First-principles data

## SSeZr, isolated sheet
RPBE results
remark: doubtful
electron affinity: 5.0 eV

## magnesium telluride (MgTe), slab cut parallel to the (001) plane, ~12 Å thick
DFT (PBEsol) results
electron affinity: 4.4 eV

## ordered GaAs0.4Sb0.6, slab cut parallel to the (100) plane, film thickness ~8 Å, {110}-oriented with respect to the parent cubic axes, N in place of the outermost As
hybrid DFT (HSE06) results
electron affinity: 3.7 eV

## ordered ZnS0.6Se0.2Te0.2 [Imm2, #44], (010)-oriented surface, thickness t = 3.9 Å
DFT (PBEsol) results
electron affinity: 3.3 eV